Calculated properties

formula  space group  theory  result
Ba2TmReO6  Fm-3m  DFT-r2SCAN  interband imaginary permittivity ε″ at 3 eV 0.04; interband imaginary permittivity ε″ at 5 eV 4.1
Ag4STe  Imma  DFT-r2SCAN  real relative permittivity (n² − k²) at 633 nm 5.8; ε2 at 633 nm 8.2
BaGaIrSr  R3m  r2SCAN+rVV10  compression modulus 27 GPa
AuIrS2  P6_3/mmc  DFT-r2SCAN  elastic constant C11 179 GPa; elastic constant C12 72.8 GPa; elastic constant C13 97.1 GPa; elastic constant C33 337 GPa; elastic constant C44 20.2 GPa
Ba2CrNpO6  Fm-3m  r2SCAN+U  formation energy from the elements -3.16 eV atom⁻¹
AgPd4Sb3Sr2  P-4m2  DFT-r2SCAN  bulk resistivity times mean free path along the axis where the product is largest 27.0 ×10⁻¹⁶ Ω m²
AsCuPd6  I4/mmm  DFT-r2SCAN  Pd 4d orbital occupancy per atom 9.3; mean energy of the filled palladium 4d states measured from the Fermi level -2.66 eV; Cu 3d orbital occupancy per atom 9.8; mean energy of the filled copper 3d states measured from the Fermi level -2.41 eV; As 4s orbital occupancy per atom 1.6; mean energy of the filled arsenic 4s states measured from the Fermi level -12.08 eV
Cs2I5PaTe  I4mm  r2SCAN+rVV10 shifted to the HSE06 gap  calculated E_onset − Eg 0.27 eV; direct absorption edge (α = 10 μm⁻¹) 2.70 eV; direct optical absorption coefficient α at λ = 589 nm 0.010 per μm; ideal PCE at 0.5 μm absorber thickness (direct transitions only) 14.5 %
TaNi2Te3  P21/m  r2SCAN+rVV10  elastic constant C46 10.2 GPa
CoGa2IO8  Cmmm  DFT-HSE06  calculated band gap 2.23 eV
Ti2ZnIn  P4/mmm  DFT-r2SCAN  average net Bader charge per Ti atom 0.92 e; average net Bader charge per Zn atom -0.87 e; average net Bader charge per In atom -0.97 e
Ni6SbW  Pmm2  DFT-r2SCAN  Sb 5p orbital occupancy per atom 3.6; mean energy of the filled antimony 5p states measured from the Fermi level -5.52 eV
CaInIrO6  P-31c  DFT-r2SCAN  formation energy from the elements -1.49 eV atom⁻¹
Pd3Ti2  Cmcm  DFT-r2SCAN  wavelength of the dip in R(λ) 720 nm; reflectance at the dip 45 %
BaK2Se4U  P2/m  r2SCAN+rVV10  net magnetization 0.25 Bohr magnetons per atom
TiNiAs2  Pnma  DFT-r2SCAN  average Bader volume of Ti 10.0 Å³; average Bader volume of Ni 12.0 Å³; average Bader volume of As 19.1 Å³